HfZrO4 (Cmmm), substitutional platinum impurity at the hafnium site | DD-RSH-CAM (remark: spin-orbit coupling matters here, and is left out; less sure for a partly filled d or f shell; a charge may not be stable) | ε(0/−1) − Ev: 3.81 eV | Ec − ε(0/−1): 2.71 eV | ε(−1/−2) − Ev: 4.05 eV | Ec − ε(−1/−2): 2.47 eV
zinc-blende GaP (F-43m), Si on P's site, net spin 1 μB at charge 0 and 0 μB at charge -1 | DD-r²SCAN | ε(0/−1) − Ev: 0.25 eV | Ec − ε(0/−1): 2.11 eV [experimental value: GaP (F-43m): defect level above the valence band = 0.203 eV (for Si, acceptor, P site, optical or Hall); GaP (zincblende, F-43m): defect level above the valence band = 0.21 eV (for Si, shallow acceptor, P site)]
4H-SiC (P63mc), vacancy–chlorine defect pair (v_Si–Cl_C), on the hexagonal site of Si and the quasi-cubic site of C, net spin 1 μB at charge +2 and 2 μB at charge +1 | HISS (remark: the spin is unsure; may be a broken-symmetry spin state; this method missed its lab check) | ε(+2/+1) − Ev: 1.32 eV | Ec − ε(+2/+1): 2.36 eV